DFT results

Task: estimate the r2SCAN on HSE06 geometries result for an O vacancy defect in m-zirconium(IV) oxide (charge -1, spin 1/2, on the O site with 4 Zr at a mean 2.21 Å, about C1 symmetry, nucleus: O with 3 Zr at 2.05 to 2.14 Å, 5.2 Å from the atom with the most spin).
Answer: ¹⁷O quadrupolar coupling constant CQ -0.69 MHz and Voronoi spin population of the atom 0.005 electrons

Q: What does ωB97M-V//ωB97X-D3(BJ) give for gaseous HfH(NMe2) (name: (dimethylamido)hydridohafnium) (remark: not checked against measurements; the spin-orbit correction may lower a closed shell slightly too much)?
A: The ionization energy without geometry relaxation is 6.57 eV, the adiabatic ionization energy is 6.34 eV, the electron affinity (vertical) is 0.04 eV and the AEA is 0.14 eV.

Task: estimate the r2SCAN result for an O atom (bonded to 1 In, 1 Ga and 2 Zn; 2.87 Å from the defect) at an O vacancy holding one H (charge -1; as H on metal; the missing O was bonded to 3 In; nearest metals In at 1.7 Å, In at 2.1 Å, In at 2.3 Å, Ga at 3.0 Å and Zn at 3.1 Å) in amorphous In-Ga-Zn oxide (In:Ga:Zn = 4:2:3) (remark: not checked against measurements; a learned potential made the glass; it may ionize in a larger cell; metals trap two of the electrons, and in HSE06 such forms are almost never as stable as charge +1; without the cell's charged background, about 0.2 eV higher per unit of positive charge; with the core hole its sign may differ).
Answer: O 1s BE shift (initial state only) vs. mean O BE of the defect-free film -0.02 eV and initial-state O 1s core-level shift (CLS) from the same atom's binding energy in the pristine structure 0.29 eV

Q: What does r2SCAN give for the V_Al–C complex in nickel monoaluminide (NiAl) (Pm-3m) (C next to 5 Ni and 1 Al, host Ni displaced off the lattice sites, including the vacancy's formation, C taken from diamond, removed Al referred to the pure element) (remark: not checked against measurements)?
A: The E_sol (no ZPE) is 4.12 eV.

Task: estimate the HSE06-D3(BJ)//r2SCAN+rVV10 result for the reaction HfCp(OMe)3 → Hf(C5H5)(OMe)2* + OMe* (opening one of the surface's Si-Si bonds; HfCp(OMe)3 = (cyclopentadienyl)trimethoxohafnium) on H-passivated Si(100)-2×1 with each dimer atom bonded to one H (surface cell area 1.18 nm²) (remark: not checked against measurements).
Answer: reaction energy before product desorption, relative to the separated reactants 0.92 eV

Task: estimate the r2SCAN+rVV10 result for an adatom of Au on free-standing monolayer WS2 (2H) under 2% biaxial compression.
Answer: lowest-energy charge state for a mid-gap Fermi level 0.00 e

Task: estimate the HSE06-D3(BJ)//r2SCAN+rVV10 with a ωB97M-V cluster correction result for the reaction Sn (second layer) + Si (top layer) → Sn (top layer) + Si (second layer) (direct exchange between the top two layers; the two bonded atoms swap places directly, with no adatom or vacancy to help) on H-covered Si(001)-2×1, strained by −1.5% in its plane (2.29 nm² supercell) (remark: not checked against measurements).
Answer: reaction energy (ΔE_rxn) 0.04 eV

Task: estimate the harmonic free energies on r2SCAN+rVV10//rev-vdW-DF2 result for an adlayer of NH3 on Si/Ti-terminated C54-TiSi2(131) (axes a < b < c) (1.11 nm² cell) (remark: not checked against measurements; rough, and ignores reactions).
Answer: equilibrium surface coverage at 200 °C under 10 Pa of NH3 0.9 per nm², equilibrium surface coverage at 300 °C under 10 Pa of NH3 0.9 per nm² and equilibrium surface coverage at 400 °C under 10 Pa of NH3 0.9 per nm²